1. baddeleyite (zirconia), C_O-Cl_O complex, charge -2, spin 1/2, on the O site with 4 Zr at a mean 2.21 Å and the O site with 3 Zr at a mean 2.09 Å, about C1 symmetry, nucleus: Zr with 7 O at 2.02 to 2.31 Å, 3.27 Å from the atom with the most spin: DD-PBE0 on HSE06 geometries (remark: hardly checked against measurements for such a metal; the orbital term is left out, and may be large; the isotropic part lacks core polarization) ⁹¹Zr dipolar hyperfine term T (A∥ = a_iso + 2T) -0.67 MHz